Computed values

At the rev-vdW-DF2 level, ZrNbCN in #156 shows an average DOS within approximately ±0.4 eV of the Fermi level of 0.289 states/eV per atom.
According to r2SCAN+SOC, a neutral P interstitial in Y8ZnP3Te4 in R-3m (32-atom cell) has an average DOS within approximately ±0.4 eV of the Fermi level of 0.395 states/eV per atom.